PBEsol predicts that the point defect Hg_Zn in Ba3Zn2Sn2 in C2/m, No. 12 (1 in 8) has a substitution energy E_sub of -0.68 eV.
PBEsol gives the point defect Ag_Pt in skutterudite ThPt4Ge12 (1 in 8) a substitution energy E_sub of 1.86 eV.
PBEsol gives the point defect As_Sb (site 1 of 2) in Y8Sb3Te4 in C2/m, No. 12 (1 in 6) a substitution energy E_sub of -0.88 eV.
LDA predicts that the point defect Zn_Ni in Sc3Ru2Ni in P4/mmm, No. 123 (1 in 4) (remark: doubtful: it includes the strain energy of another functional's geometry) has a substitution energy E_sub of 0.34 eV.
PBEsol gives the point defect Zn_In in Sc4InC2S in P-6m2, No. 187 (1 in 4) a substitution energy E_sub of 0.96 eV.
r2SCAN+SOC predicts that the point defect As_S (site 2 of 2) in Pt3S2Se2Te2 in P3m1, No. 156 (1 in 8) (remark: doubtful: it includes the strain energy of another functional's geometry) has a substitution energy E_sub of -0.08 eV.
mBEEF predicts that the point defect Rh_Ti in Sn2TiO4 in P42/mbc, No. 135 (1 in 4) (remark: doubtful: it includes the strain energy of another functional's geometry) has a substitution energy E_sub of 6.83 eV.
r2SCAN gives the point defect Gd_Nb in L12 NbRu3 (1 in 8) (remark: doubtful) a substitution energy E_sub of 1.63 eV.
HSE06 predicts that the point defect Sn_In (site 5 of 5) in In5GaAs3Sb3 in Pmm2, No. 25 (1 in 10) (remark: doubtful: it includes the strain energy of another functional's geometry) has a substitution energy E_sub of 0.99 eV.
LDA predicts that the point defect Mn_Co in Cr2Co in I4/mmm, No. 139 (1 in 9) (remark: doubtful: it includes the strain energy of another functional's geometry) has a substitution energy E_sub of 0.60 eV.
HSE06 predicts that the point defect Re_Si (4-fold site) in Pt2Si3 in P63/mmc, No. 194 (1 in 18) (remark: doubtful: it includes the strain energy of another functional's geometry) has a substitution energy E_sub of 3.10 eV.
r2SCAN+rVV10 gives the point defect Ru_Au in purple plague (AuAl2) (1 in 8) (remark: doubtful: it includes the strain energy of another functional's geometry) a substitution energy E_sub of 0.38 eV.